crystal  space group  system  functional  remark  result
Rb4Si5O12  P-4  -  r2SCAN+rVV10  -  crystal density 3.34 g/cc; energy relative to the most stable decomposition products 70 meV atom⁻¹; atomisation energy per atom 5.68 eV/atom
sodium cadmium telluride Na₂CdTe₂  Ibam  (211) surface plane  r2SCAN+rVV10  -  surface formation energy 0.37 J/m2
ruthenium arsenide RuAs  Pm-3m  -  r2SCAN meta-GGA  -  crystal density 10.23 g/cc; energy relative to the most stable decomposition products 412 meV atom⁻¹; atomisation energy per atom 4.51 eV/atom; density of states at the Fermi level 1.04 per eV per atom
intermetallic PrPt₃  Pm-3m  -  r2SCAN meta-GGA  -  heat of formation -0.85 eV/atom
SrPb₂NdAlTi₃O₁₂  C2/c  -  HSE06 hybrid DFT  4f levels left out  calculated E_gap 2.78 eV
sodium hafnium oxide Na₂HfO₃  C2/m  -  r2SCAN+rVV10  -  crystal density 6.25 g/cc; atomisation energy per atom 5.80 eV/atom
barium platinum oxide Ba₃₅PtO₃₆  Amm2  -  r2SCAN0  -  net spin moment 0.00 μB per atom
aluminum hafnium oxide Al₂HfO₅  Pbam  (121) surface plane  r2SCAN meta-GGA  -  IP 7.34 eV
titanium tantalum oxide TiTa₂O₇  P-1  -  HSE06 hybrid DFT  -  calculated E_gap 4.02 eV
Sb2(SeO6)(SO4)2  R-3  -  r2SCAN+rVV10  -  heat of formation -1.17 eV/atom
NaTeO₃  R3  -  HSE06 hybrid DFT  -  calculated lowest direct bandgap 2.46 eV; calculated fundamental gap including spin–orbit effects 1.50 eV
Sr21Eu2O24  P2/m  -  r2SCAN meta-GGA  the magnetic order is undecided  net spin moment 0.26 μB per atom
TmLuO₂(O₂)  P2/m  (11-1) surface plane  r2SCAN+rVV10  4f levels left out  electron affinity at the semilocal level 1.60 eV; ionization potential (semilocal DFT) 5.96 eV
magnesium cadmium beryllium sulfide MgCdBe₂S₄  P2₁  carriers: electrons  HSE06 with spin-orbit coupling where it matters, at 300 K  -  m*_DOS,e (HSE06) 0.35 m0
Ti₂CBi₂  P-3m1  -  r2SCAN+rVV10  -  compression modulus 66 GPa
BeGe₂₀Si₁₀N₄₀  Pm  -  DD-r2SCANH with spin-orbit coupling  -  calculated E_gap 4.73 eV